First-principles data

Within MACE-MPA-0 (machine-learned potential), MoPd6Zn (space group P4/mmm) is found to have a second-order elastic constant C44 of 98.20 GPa, a Poisson's ratio (Hill) of 0.309, a longitudinal acoustic velocity (polycrystalline average) of 5.044 km/s, a transverse elastic wave velocity in the polycrystal of 2.653 km/s and a Debye temperature derived from elastic moduli of 356.9 K.

TaTiW8 (space group P-1) was studied in HSE12s+SOC, where its V/N equals 15.9 Å³ per atom.

Sr2SnTe3Se (space group Ama2) was studied in GW (G₀W₀@r2SCAN), where its calculated Eg (direct) equals 2.490 eV.

Within rVV10, ordered TlGaS1.5Te0.5 (space group P3m1) (remark: without LO-TO splitting) is found to have a highest optical phonon frequency at Γ of 251 cm^-1.